Calculated properties

We ran SCAN on a two-dimensional crystal of ordered Sn$_{0.5}$Ge$_{0.5}$Se$_{2}$ (+2.4% biaxial strain in its plane) and found that its E$_{vac}$ − E$_{VBM}$ is 6.23 eV. When a sheet of In3Se2S is calculated with HSE06@PBE, the E$_{vac}$ − E$_{VBM}$ is 6.52 eV. When a sheet of InGaSSe (+1% biaxial strain in its plane) is calculated with HSE06@PBE, the E$_{vac}$ − E$_{VBM}$ is 6.56 eV. We ran DFT (PBEsol) on a sheet of VReSe4 (on the lattice of VReS4) and found that its E$_{vac}$ − E$_{VBM}$ is 4.98 eV.